Task: estimate the DFT-r2SCAN result for Pt2Mo-type MoNi2.
Answer: longest distance from Mo to its first shell of neighbours 2.596 Å